Simulation summary

Q: What does ωB97X-D3(BJ) give for gaseous Cr(CO)5(N2) (name: pentacarbonyl(dinitrogen)chromium)?
A: The Hirshfeld atomic charge of Cr is 0.20 e, the least positive Hirshfeld partial charge among the CO ligands is -0.08 e, the highest net charge on an individual carbonyl ligand from Hirshfeld population analysis is -0.04 e and the Hirshfeld charge on the N₂ ligand is 0.03 e.

Q: What does r2SCAN+rVV10 give for the reaction N-Ta(NMe2)4* + N → N-Ta(NMe2)3(NMeCH2)* + NH (hydrogen abstraction by a radical; following N-H* + Ta(NMe2)5 → N-Ta(NMe2)4* + HNMe2; the grafted Ta is bonded to one N of the surface) on TaN(0001) (θ phase), NH-terminated with every next-layer N site filled by NH (0.89 nm² cell)?
A: The zero-point vibrational contribution to the activation energy out of the adsorbed precursor state is -0.18 eV.